Calculations on the reaction Ga-O + H2O → Ga-OH + H-O of one molecule with one Ga-O bond in glassy InGaZnO4 (one 1.91 Å Ga–O bond chosen for a low transition state, attacked Ga bonded to 5 O, leaving O bonded to 2 Ga and 1 In at 104° and 105° to the bond, in the product) with r2SCAN+rVV10 (remark: a learned potential made the glass; other bonds change too) yield a separation between the Ga under attack and the departing O of 2.82 Å, a Ga–O distance (attacked atom to the molecule's O) of 2.12 Å, a distance d(O–H) between the molecule's O and the H being transferred of 1.51 Å and a r(leaving O···transferred H) of 1.02 Å.

With r2SCAN+rVV10, we obtain for the reaction Ga-O + NH3 → Ga-NH2 + H-O of one molecule with one Ga-O bond in glassy Ga2O3 (at the top of the reaction barrier for one typical 2.01 Å bond, first shell of the attacked Ga: 6 O, of the leaving O: 3 Ga at 112° and 136° to the bond) (remark: a learned potential made the glass; other bonds change too; a higher saddle may lie on the way) a separation between the Ga under attack and the departing O of 2.74 Å, a Ga–N distance (attacked atom to the molecule's N) of 1.90 Å, a distance d(N–H) between the molecule's N and the H being transferred of 1.46 Å and a r(leaving O···transferred H) of 1.07 Å.